We ran DFT-PBEsol on InGa3N3Sb (space group Cm) (under biaxial strain of +2.4% in the (001) plane) and found that its average in-plane normal stress (+ tensile, − compressive) is 1.913 GPa.
We ran DFT-r2SCAN on Cu3Ag3In2 (space group R-3m) (-1.5% biaxial strain in the (10-10) plane) and found that its average in-plane normal stress (+ tensile, − compressive) is -1.877 GPa.